Task: estimate the r2SCAN result for Ca3PbS4 in P2_1/m, No. 11.
Answer: theoretical density 3.93 g/cm³ and energy relative to competing phases 15 meV/atom

Q: What does r²SCAN+rVV10 give for OsSbS in Fdd2 (no spin)?
A: The theoretical density is 10.27 g/cm³ and the cohesive energy (E_coh) is 5.14 eV per atom.
In the lab, OsSbS (arsenopyrite type, P21/c) shows a density of 10.35 g/cm³ (298 K, X-ray density).